Computed values

[r2SCAN meta-GGA] amorphous InGaZnO4 of low density (4.75 g/cm³), O vacancy holding one H (charge 0; as H on metal; the missing O was bonded to 1 In and 3 Zn; nearest metals Zn at 1.8 Å, Zn at 1.9 Å, In at 2.1 Å, Zn at 2.3 Å and Zn at 3.4 Å) (remark: not checked against measurements; a learned potential made the glass; this form is never the stable one in HSE06): standard deviation of the full EPR spectrum due to In, Ga and H hyperfine splittings = 13.7 mT, standard deviation of the full EPR spectrum due to In, Ga and H hyperfine splittings excluding the largest-contributing nucleus = 10.0 mT, spin-density participation ratio normalised to a cell of about 170 atoms = 0.047
[LAK on r²SCAN geometries] amorphous Ga-Zn oxide (Ga:Zn = 2:1), O vacancy holding one H (charge 0; as H on metal; the missing O was bonded to 2 Ga and 1 Zn; nearest metals Zn at 1.7 Å, Ga at 2.1 Å, Ga at 2.5 Å, Ga at 3.0 Å and Ga at 3.2 Å) (remark: not checked against measurements; a learned potential made the glass; it may ionize in a larger cell; this form is never the stable one in HSE06): standard deviation of the full EPR spectrum due to In, Ga and H hyperfine splittings = 123.3 mT, standard deviation of the full EPR spectrum due to In, Ga and H hyperfine splittings excluding the largest-contributing nucleus = 2.6 mT, spin-density participation ratio normalised to a cell of about 170 atoms = 0.027